Ge$_3$Sn$_3$S$_4$Se$_2$ (C2/m); PET-MAD-S 1.6 (machine-learned potential); B$_0$ 42 GPa
Al$_3$RhZn$_2$ (R-3m), at 10 GPa; r2SCAN; B$_0$ 154 GPa
UGeS (I4/mmm); MACE-MPA-0 (machine-learned potential); B$_0$ 88 GPa
Cr$_3$V$_3$Ge$_2$ (R32); PET-OMat-S (machine-learned potential); B$_0$ 203 GPa
SrLaFeSnO6 (Pc); PET-OMat-S (machine-learned potential) (remark: not the ground state); B$_0$ 149 GPa
PbAu$_4$ (I4/mmm); PET-OMat-S (machine-learned potential); B$_0$ 60 GPa
ZnMgRb$_2$F$_6$ (Fm-3m), on the lattice of Rb2MgCdF6; PBEsol; B$_0$ 44 GPa
AlHg$_2$CsTe$_4$ (I222); r2SCAN; B$_0$ 13 GPa
NbZr$_3$CN$_3$ (P4/mmm); HSE06; B$_0$ 283 GPa
Ag$_2$Pt$_9$Cr (P4/mmm); MACE-MPA-0 (machine-learned potential); B$_0$ 203 GPa
Cu$_7$Pt$_2$ (P-31m); SevenNet-l3i5 (machine-learned potential); B$_0$ 191 GPa
neptunium diselenide (P4/nmm); MACE-MPA-0 (machine-learned potential); B$_0$ 73 GPa